| crystal | space group | method | remark | result |
|---|---|---|---|---|
| V3Ni7 | C2/m | r2SCAN, harmonic | - | ω_max (r2SCAN) 298 1/cm; lowest wavenumber of the cell-doubling phonons calculated with r2SCAN (negative if imaginary) 73 1/cm; r2SCAN first phonon gap ω_top/ω_bottom (no gap = 1) 1; CV per unit volume at 298 K (r²SCAN, harmonic) 3.409 MJ/(m³·K) |
| orthorhombic zirconium tin telluride (ZrSnTe₄) | Cmc2₁, orthorhombic | Boltzmann equation in r2SCAN+rVV10 | relaxed again to a volume 10% larger than its try's | relative coherence contribution to the lattice thermal conductivity at 300 K (BTE, r2SCAN) 1.91 %; anisotropy factor κ_lat(max)/κ_lat(min) at T = 300 K from the BTE with the r2SCAN meta-GGA 7.21; smallest principal value of the lattice thermal conductivity tensor at 300 K from the Boltzmann transport equation with r²SCAN 0.83 W/m·K; mean fractional phonon linewidth at T = 300 K from r²SCAN Boltzmann transport calculations 1.69 % |